First-principles data

At the r²SCAN level, Ca4AlSn3 in I4/mcm shows a ratio of absorption cross-section to particle volume for a small sphere suspended in water at wavelengths of 400 to 700 nm of 12 μm²/μm³ and a ratio of absorption cross-section to particle volume for a small sphere suspended in water at wavelengths of 700 to 1350 nm of 4.3 μm²/μm³.
At the r²SCAN+rVV10 level, La₂CoGaBi in P4/mmm shows a ratio of absorption cross-section to particle volume for a small sphere suspended in water at wavelengths of 400 to 700 nm of 12 μm²/μm³ and a ratio of absorption cross-section to particle volume for a small sphere suspended in water at wavelengths of 700 to 1350 nm of 4.3 μm²/μm³.
According to r²SCAN, Y₄InGa₁₂ in Im-3m has a ratio of absorption cross-section to particle volume for a small sphere suspended in water at wavelengths of 400 to 700 nm of 10 μm²/μm³ and a ratio of absorption cross-section to particle volume for a small sphere suspended in water at wavelengths of 700 to 1350 nm of 3.1 μm²/μm³.
According to r²SCAN, In₈GaSn₂ in Immm has a ratio of absorption cross-section to particle volume for a small sphere suspended in water at wavelengths of 400 to 700 nm of 4.6 μm²/μm³ and a ratio of absorption cross-section to particle volume for a small sphere suspended in water at wavelengths of 700 to 1350 nm of 1.2 μm²/μm³.
According to r²SCAN, La₂RuAl in P6₃cm has a ratio of absorption cross-section to particle volume for a small sphere suspended in water at wavelengths of 400 to 700 nm of 12 μm²/μm³ and a ratio of absorption cross-section to particle volume for a small sphere suspended in water at wavelengths of 700 to 1350 nm of 5.0 μm²/μm³.
At the r²SCAN level, La₂Pt₃Cu in Fmmm shows a ratio of absorption cross-section to particle volume for a small sphere suspended in water at wavelengths of 400 to 700 nm of 11 μm²/μm³ and a ratio of absorption cross-section to particle volume for a small sphere suspended in water at wavelengths of 700 to 1350 nm of 6.9 μm²/μm³.
According to r²SCAN, Ti₂Mo in I4/mmm has a ratio of absorption cross-section to particle volume for a small sphere suspended in water at wavelengths of 400 to 700 nm of 11 μm²/μm³ and a ratio of absorption cross-section to particle volume for a small sphere suspended in water at wavelengths of 700 to 1350 nm of 4.6 μm²/μm³.
At the r²SCAN level, MnPd₇P₂ in I4/mmm shows a ratio of absorption cross-section to particle volume for a small sphere suspended in water at wavelengths of 400 to 700 nm of 17 μm²/μm³ and a ratio of absorption cross-section to particle volume for a small sphere suspended in water at wavelengths of 700 to 1350 nm of 5.7 μm²/μm³.
At the r²SCAN level, ScCu₃ in R-3m shows a ratio of absorption cross-section to particle volume for a small sphere suspended in water at wavelengths of 400 to 700 nm of 23 μm²/μm³ and a ratio of absorption cross-section to particle volume for a small sphere suspended in water at wavelengths of 700 to 1350 nm of 4.5 μm²/μm³.
According to r²SCAN, ordered YIn₀.₈Ga₀.₂ in P4/mmm has a ratio of absorption cross-section to particle volume for a small sphere suspended in water at wavelengths of 400 to 700 nm of 14 μm²/μm³ and a ratio of absorption cross-section to particle volume for a small sphere suspended in water at wavelengths of 700 to 1350 nm of 3.9 μm²/μm³.
At the r²SCAN level, La2NiPtN in P4/mmm shows a ratio of absorption cross-section to particle volume for a small sphere suspended in water at wavelengths of 400 to 700 nm of 19 μm²/μm³ and a ratio of absorption cross-section to particle volume for a small sphere suspended in water at wavelengths of 700 to 1350 nm of 8.0 μm²/μm³.
At the r²SCAN level, TiCuSn in P6₃/mmc shows a ratio of absorption cross-section to particle volume for a small sphere suspended in water at wavelengths of 400 to 700 nm of 12 μm²/μm³ and a ratio of absorption cross-section to particle volume for a small sphere suspended in water at wavelengths of 700 to 1350 nm of 6.0 μm²/μm³.
According to r²SCAN, MoNi6Al in P4/mmm has a ratio of absorption cross-section to particle volume for a small sphere suspended in water at wavelengths of 400 to 700 nm of 10 μm²/μm³ and a ratio of absorption cross-section to particle volume for a small sphere suspended in water at wavelengths of 700 to 1350 nm of 2.4 μm²/μm³.
At the r²SCAN level, IrZn2 in I4/mmm shows a ratio of absorption cross-section to particle volume for a small sphere suspended in water at wavelengths of 400 to 700 nm of 17 μm²/μm³ and a ratio of absorption cross-section to particle volume for a small sphere suspended in water at wavelengths of 700 to 1350 nm of 6.2 μm²/μm³.
According to r²SCAN, SrNbIr₂Al in I-4m2 has a ratio of absorption cross-section to particle volume for a small sphere suspended in water at wavelengths of 400 to 700 nm of 14 μm²/μm³ and a ratio of absorption cross-section to particle volume for a small sphere suspended in water at wavelengths of 700 to 1350 nm of 6.7 μm²/μm³.
At the r²SCAN level, eta-carbide-type Ti₃Zn₃O shows a ratio of absorption cross-section to particle volume for a small sphere suspended in water at wavelengths of 400 to 700 nm of 14 μm²/μm³ and a ratio of absorption cross-section to particle volume for a small sphere suspended in water at wavelengths of 700 to 1350 nm of 5.8 μm²/μm³.